Crystal; Symmetry; System; Theory; Result
orthorhombic ZrHfN2; Pmmn; -2.25% uniaxial strain parallel to [010]; DFT (PBE); "lattice constant a 3.184 Å; unit cell dimension b 5.345 Å; c-axis lattice parameter 5.520 Å; calculated density 10.52 g/cm^3; avg. NN distance rNN 2.257 Å; d_min(Zr–first shell) 2.292 Å"
rhombohedral GeSi13; R3m; -1% uniaxial strain parallel to [1-100]; Tersoff (force field); volume per atom 20.1 A^3/atom